Simulation summary

Formula, Space group, Case, Functional, Result
CoIr₂Mn, "I4̄m2, no. 119", -, MACE-MPA-0 (machine-learned potential), frequency of the lowest Γ-point optical mode (negative values denote imaginary frequencies) 113.8 cm^-1
CoNi₄PdPt₂Si₄, "I4mm, no. 107", -, vdW-DF-C09, cell volume per atom 12.3 A^3/atom
Au₂BaBiSb, "P4/nmm, no. 129", "(1 0 0) slab, film 9.9 angstroms in thickness", PBEsol, work function 3.79 eV
Au₆Ba₂MgSi, "R3̄m, no. 166", "(112̄0) slab, film 13.5 angstroms in thickness", PBEsol, density of states N(E) averaged over approximately EF ± 0.2 eV 0.397 states/eV per atom